Computed values

- Na6CuS4 in P63mc: SOGGA electronic density of states near the Fermi level (within about 0.4 eV) 0.505 states/eV per atom, DOS spin polarization near E$_{F}$ -23.31 %, maximum local spin moment 0.315 Bohr magnetons
- orthorhombic Y$_{4}$SnPTe$_{2}$ in Imma, No. 74: DFT-LDA mean atomic volume 26.1 Å^3/atom
- trigonal ordered Mg$_{0.125}$Cd$_{0.5}$Zn$_{0.375}$Se in P3m1, No. 156: r2SCAN meta-GGA mean atomic volume 26.2 Å^3/atom
- orthorhombic NaTlO in Pmmn, No. 59: r2SCAN meta-GGA m$_{e}$* 0.74 mₑ
- trigonal KCdCrBr$_{6}$ in P312, No. 149, biaxial ε$_{∥}$ = -1%, (0001) plane: r2SCAN meta-GGA magnetic moment per atom 0.33 μB per atom
- LiGaC in P63/mmc: DFT-LDA calculated energy gap 1.06 eV
- K3TeO3F3 in R3: r2SCAN meta-GGA density 3.405 g/cc, a-axis lattice constant 6.275 angstrom, mean first-shell distance at the K site 2.931 angstrom
- monoclinic Ge$_{3}$Si$_{4}$C$_{3}$ in Cm, No. 8: MN15-L (remark: doubtful: the k-mesh, or the interpolation on it, may be too coarse) electronic density of states near the Fermi level (within about 0.2 eV) 0.085 states/eV per atom
- monoclinic NbVS$_{4}$ in C2/m, No. 12: rVV10 mean atomic volume 18.9 Å^3/atom
- rhombohedral Na$_{3}$SbF$_{6}$ in R3, No. 146: HSE06+BSE binding energy of the lowest zero-momentum exciton 1.801 eV, photon energy of the first optically allowed exciton resonance 3.792 eV, 589 nm refractive index with excitonic contributions included 1.698
- L10 CoNi in P4/mmm, No. 123, initial space group Cmmm: LAK electronic density of states near the Fermi level (within about 0.2 eV) 0.613 states/eV per atom, Fermi velocity averaged over the Fermi surface 4.833 10⁵ m/s, DOS spin polarization near E$_{F}$ -58.05 %, maximum local spin moment 1.983 Bohr magnetons [expt.: CoNi (Fm-3m): ordered moment = 1.8 μB (for Co, neutron diffraction)]
- half-Heusler TiNiPb: r2SCAN meta-GGA bulk elastic modulus 125 GPa